First-principles data

## SnIrRuTi in No. 119, Zn_{Sn} defect, substituted fraction x = 1/8
vdW-DF2 results
remark: doubtful: it includes the strain energy of another functional's geometry
substitution energy: -0.61 eV

## Al₂ZnLaSi in No. 107, Hf_{La} defect, substituted fraction x = 1/9
AM05 results
remark: doubtful: it includes the strain energy of another functional's geometry
substitution energy: 2.36 eV

## B2 rhodium aluminide, Zn_{Rh} defect, substituted fraction x = 1/32
r2SCAN+rVV10+SOC results
remark: doubtful
substitution energy: 2.69 eV

## β-bismuth tantalate, K_{Bi} defect (site 2 of 2), substituted fraction x = 1/4
HSE06 results
substitution energy: 1.92 eV

## Bi₅SbTe₉ in No. 156, Zr_{Bi} defect (site 4 of 5), substituted fraction x = 1/15
rVV10 results
remark: doubtful
substitution energy: -0.93 eV

## RbIn5S8 in C2/m, I substituting for S (site 4 of 4), 1 in 16
MACE-MPA-0 (machine-learned potential) results
substitution energy: 0.24 eV

## inverse Heusler CoFe₂Ge, Rh_{Fe} defect (next to 4 Fe and 4 Ge), substituted fraction x = 1/16
SOGGA results
remark: doubtful: it includes the strain energy of another functional's geometry
substitution energy: -0.23 eV

## Sn₄La₃Ca₃ in No. 38, Y_{La} defect (site 1 of 2), substituted fraction x = 1/9
PET-OMAD-S (machine-learned potential) results
substitution energy: 0.07 eV

## tungsten monoboride in No. 15, Cl_{B} defect, substituted fraction x = 1/14
PET-MAD-S 1.6 (machine-learned potential) results
substitution energy: 6.73 eV

## Al₇Ag₄ in No. 1, Zn_{Ag} defect (site 2 of 4), substituted fraction x = 1/12
PBEsol results
remark: doubtful
substitution energy: 0.08 eV

## Ti₃Ba₄O₁₀ in No. 42, S_{O} defect (site 2 of 4), substituted fraction x = 1/20
PBEsol results
substitution energy: 2.22 eV

## NbSi in No. 198, Ta_{Nb} defect, substituted fraction x = 1/16
WC results
remark: doubtful: it includes the strain energy of another functional's geometry
substitution energy: 0.03 eV